DFT results

## [CrO2F3]- (solvent: water), singlet trigonal-bipyramidal complex
ωB97M-V/SMD//B3LYP-D4 with no outer waters results
smallest Wiberg bond order among the Cr–F bonds: 0.51
greatest Wiberg index W(Cr–F): 0.53
Cr–oxo Wiberg bond index: 1.87

## aqueous [CrO2F2(OH)]⁻, trigonal bipyramidal, singlet
ωB97M-V/SMD//B3LYP-D4 with no outer waters results
smallest Wiberg bond order among the Cr–F bonds: 0.47
greatest Wiberg index W(Cr–F): 0.52
Cr–oxo Wiberg bond index: 1.82
WBO(Cr–OH): 0.67